DFT results

HSE06 hybrid DFT predicts that the (100) surface of Sn3O4 [Pbam] (7.3 Å film) has an EA of 4.1 eV.

DFT (PBEsol) gives Nb4InTe4Se4 [F-43m] a cell volume per atom of 26 A^3/atom.

r2SCAN meta-GGA predicts that La2LuScO6 [P3m1] has an average electron effective mass of 1.29 mₑ.

DFT (PBEsol) gives ordered Ba0.75Ca0.25Te0.5Se0.5 [Cmmm] (remark: doubtful) an average electron effective mass of 0.36 mₑ.

r2SCAN meta-GGA gives the (010) Hf2Se3 surface [C2/c] (5.6 Å film) a work function of 3.9 eV.

r2SCAN meta-GGA predicts that neutral gold on the tin site (Au_Sn) (8-fold site) in Ca3Au8Sn3 [P-1] (28-atom cell) has a density of states N(E) averaged over approximately EF ± 0.4 eV of 0.361 states/eV per atom.

r2SCAN meta-GGA predicts that the (100) AgSnBi surface [I4mm] (8.4 Å film) has a specific surface energy of 0.4 J m⁻².

DD-RSH-CAM gives HgO [P3_221] a calculated largest eigenvalue gap in the neighborhood of the Fermi level of 3.207 eV and a calculated ε(lowest unoccupied) − ε(highest occupied) of 3.207 eV. When HgO (montroydite, Pnma) is measured, the band gap is 1.9 eV.